First-principles data

When a rhodium substitutional on lead in ordered PbZr0.5Ti0.5O3 [R3m, rhombohedral] (lattice site of multiplicity 3 and Wyckoff letter a, bonded to 9 O, bond lengths averaging 2.77 Å) is calculated with r²SCAN (remark: the spin is unsure), the local moment on the Rh atom (charge +2, in its PAW sphere) is 0.62 μB and the local moment on the Rh atom (charge 0, in its PAW sphere) is 0.70 μB.
We ran r²SCAN on a rhodium substitutional on zirconium in ZrSiO4 [I4_1/amd, tetragonal] (remark: the spin is unsure) and found that its local moment on the Rh atom (charge +2, in its PAW sphere) is 1.19 μB, its local moment on the Rh atom (charge +1, in its PAW sphere) is 1.12 μB, its local moment on the Rh atom (charge 0, in its PAW sphere) is 0.66 μB and its local moment on the Rh atom (charge -4, in its PAW sphere) is 1.02 μB.